{"compound": "C4H4O2", "space_group": "No. 2", "system": "at 2 GPa", "method": "r²SCAN+D3(BJ)", "min. optical phonon freq. at Γ (imag. as negative) [cm⁻¹]": 87.12}
{"compound": "La2Mg4PtZn", "space_group": "No. 38", "method": "DFT (PBEsol)", "min. optical phonon freq. at Γ (imag. as negative) [cm⁻¹]": 66.13}